compound & symmetry & case & functional & result \\
\hline
ordered Ge$_{0.75}$Si$_{0.25}$ & P3m1, No. 156 & (11$\bar{2}$0)-oriented surface, 12.0 Å film, hydrogen-capped & DFT-r2SCAN & electron affinity 3.46 eV \\
delta-tungsten mononitride & P$\bar{6}$m2, No. 187 & (11$\bar{2}$0)-oriented surface, 7.1 Å film & DFT-r2SCAN & surface energy 1.94 J/m2 \\
AlB3N4 & P3m1 & - & DFT-HSE06 & theoretical smallest direct gap 6.440 eV \\
ordered Mg$_{0.75}$Zn$_{0.25}$O & Pmmm, No. 47 & - & LAK & theoretical band gap 3.99 eV \\
barium diselenide & C2/c, No. 15 & (010)-oriented surface, 7.2 Å film & DFT (LDA) & theoretical smallest direct gap 0.790 eV \\
Y2Pt2SiTe & R3m & neutral Y vacancy (10-fold site), 24-atom cell, from the pure elements & DFT-PBEsol & formation energy 3.61 eV \\
ordered Sc$_{0.5}$Ga$_{0.5}$N & Pmc2$_1$, No. 26 & - & DFT-PBEsol & formation energy -1.16 eV/atom \\
Co1 Fe1 Ni1 & Imm2, No. 44 & - & PET-OMat-S (machine-learned potential) & lowest optical phonon at the zone centre (negative if imaginary) 144.0 cm⁻¹ \\
magnesium germanium arsenide & Pna2$_1$, No. 33 & (010)-oriented surface, 12.6 Å film & DFT-PBEsol & surface energy 0.54 J/m2 \\
ordered Sn$_{1.5}$Ge$_{1.5}$N$_4$ & P$\bar{6}$, No. 174 & - & rVV10 & theoretical widest gap near the Fermi level 0.675 eV; theoretical gap between filled and empty levels 0.675 eV \\
Ti4NbN5 & Immm & - & DFT (LDA) & density of states within about 0.4 eV of the Fermi level 0.414 states/eV per atom \\
ordered Sn$_{0.5}$Si$_{0.5}$O$_2$ & P$\bar{4}$2$_1$m, No. 113 & (001)-oriented surface, 11.9 Å film & HSE03 & theoretical band gap 1.41 eV \\
ordered BeTe$_{0.5}$Se$_{0.5}$ & P$\bar{4}$m2, No. 115 & - & DFT-PBEsol & density 4.793 g/cm³; mean distance to the nearest neighbour 2.298 Å; mean distance from Te to its 4 nearest neighbours 2.396 Å; mean distance from Se to its 4 nearest neighbours 2.266 Å \\
ordered In$_{0.5}$Al$_{0.5}$P$_{0.5}$Sb$_{0.5}$ & P3m1, No. 156 & - & DFT-PBE & elastic constant C33 111.7 GPa; elastic constant C44 21.60 GPa \\
ordered PbMo$_{0.5}$W$_{0.5}$O$_4$ & I$\bar{4}$, No. 82 & - & DFT-PBE & theoretical widest gap near the Fermi level 2.809 eV; theoretical gap between filled and empty levels 2.809 eV \\
AgTlTe & Pnma & (010) surface, 7.3 Å film & HSE06@PBE & theoretical smallest direct gap 1.316 eV \\